zinc oxide, Bi-for-Zn substitution (Bi_Zn), charge +2, spin 1/2, about C3v symmetry, nucleus: O with 3 Zn at 2.06 to 2.07 Å and 1 Bi at 2.11 Å, 3.38 Å from the atom with the most spin by HSE06 → ¹⁷O HFC principal value A_ii (lowest in magnitude) -32.2 MHz, ¹⁷O principal hyperfine coupling constant (middle by magnitude) -32.2 MHz, ¹⁷O principal hyperfine coupling constant (largest in magnitude) -118 MHz, core contribution to the ¹⁷O Fermi contact term 23.2 MHz